{"formula": "Ca5O6Zn", "sg": "C2/m", "xc": "r²SCAN+D3(BJ)", "calculated minimum direct energy gap [eV]": 4.285}
{"formula": "As2BIn3Sb2(0 1 0) surface", "sg": "Cm", "case": "6.3 Å thick film", "xc": "HSE06", "calculated electronic band gap [eV]": 0.64}
{"formula": "Pt2Te3", "sg": "R-3m", "case": "gallium substitutional on platinum (next to 6 Te), x_Ga = 25%", "xc": "LDA", "N(E) within ~0.4 eV of E_F [states/eV per atom]": 0.456}
{"formula": "Au4InSn5", "sg": "C2/m", "case": "Li substituting for Au (next to 2 In and 4 Sn), 1 in 20", "xc": "r2SCAN", "ΔE_sub [eV]": 0.10}
{"formula": "Co4PdNi", "sg": "P3m1", "xc": "EAM (force field)", "volume [Å^3/atom]": 11.8}
{"formula": "FeMn4Ni15", "sg": "P4/mmm", "xc": "PET-OMat-S (machine-learned potential)", "Hill-averaged shear modulus G_H [GPa]": 91.50, "Hill Young's modulus E_H [GPa]": 233.8, "elastic constant C11 [GPa]": 245.3, "elastic constant C12 [GPa]": 139.4, "elastic constant C13 [GPa]": 140.4, "elastic constant C33 [GPa]": 245.6}
{"formula": "BaGaLiP2(0 0 1) surface", "sg": "C2/m", "case": "8.3 Å thick film", "xc": "HSE06", "specific surface energy [J/m2]": 0.49}
{"formula": "Pb2Cd2SnSe5", "sg": "R-3m", "xc": "PBEsol", "K_0 [GPa]": 61}
{"formula": "Ag3Mg2O6Pt", "case": "(010) film, ~14 Å slab cut parallel to {11-20} of the hexagonal parent structure, with Ba occupying the outermost Mg sites", "xc": "LDA", "work function Φ [eV]": 2.62}
{"formula": "Zr4C3Si", "sg": "P63/mmc", "case": "neutral Si vacancy, 64-atom cell", "xc": "HSE06", "remark": "doubtful", "N(E) within ~0.4 eV of E_F [states/eV per atom]": 0.198}
{"formula": "Al7CaCu2Y2", "sg": "C2/m", "case": "neutral carbon interstitial defect, 36-atom host supercell", "xc": "LDA", "N(E) within ~0.4 eV of E_F [states/eV per atom]": 0.362}
{"formula": "CaCu2Mg5", "sg": "Immm", "xc": "HSE06", "ΔE_f [eV per atom]": -0.06}
{"formula": "H3CdSI3", "sg": "P1", "case": "sheet, 2 layers", "xc": "HSE06+D3", "height difference Δz between the highest and lowest atoms [Å]": 9.191, "avg. interlayer spacing [Å]": 5.612}
{"formula": "Bi5TeY6(0 1 0) surface", "sg": "C2/m", "case": "6.6 Å thick film", "xc": "r2SCAN", "specific surface energy [J/m2]": 1.12}
{"formula": "ordered Cd0.4Hg0.4Zn0.2S", "sg": "Cm", "xc": "PBEsol", "K_0 [GPa]": 64}
{"formula": "NiO6Sr2U", "sg": "Fm-3m", "xc": "PBEsol", "Hill-averaged shear modulus G_H [GPa]": 50.58, "Hill Young's modulus E_H [GPa]": 135.2, "elastic constant C11 [GPa]": 226.6, "elastic constant C12 [GPa]": 93.65, "elastic constant C44 [GPa]": 42.07, "highest zone-center phonon frequency of the computed cell [cm^-1]": 742.5}